Calculated properties

Compound & Case & Theory & Remark & Core-level Ti 2p3/2 binding-energy shift (relative to the substrate's own line) [eV] \\
\hline
clean TiN(100) & surface Ti atom (bonded to 5 N, and to Cl of the adsorbate; 0.1 Å above the adsorbate-free surface's top heavy atom) beside the adsorbed product of the step ZrCl4 → ZrCl3* + Cl*, θ = 0.86 nm⁻² & RPBE ΔSCF on r2SCAN+rVV10 geometries & its lab check passed, but had no case like this; the product may have lower forms & 0.47 \\
clean C54-TiSi2(001) slab & surface Ti atom (bonded to 7 Si, and to S of the adsorbate; 0.1 Å below the adsorbate-free surface's top heavy atom) beside adsorbed atomic S, θ = 0.64 nm⁻² & RPBE ΔSCF on r2SCAN+rVV10 geometries & its lab check passed, but had no case like this; the thin slab distorts; the surface is metastable, as it has a lower form & 0.47 \\
hydroxylated (001) face of anatase-phase TiO2 bearing 4.7 terminal OH groups per square nanometer & surface Ti atom (bonded to 5 O, and to F of the adsorbate; 1.6 Å below the adsorbate-free surface's top heavy atom) beside reacted HF (split into F (on Ti) and H (on O)), θ = 0.78 nm⁻² & PBEsol ΔSCF on r2SCAN+rVV10 geometries & its lab check passed, but had no case like this; the real surface's full reconstruction is left out; other products may be lower; less sure for a transition metal in a compound & 0.25 \\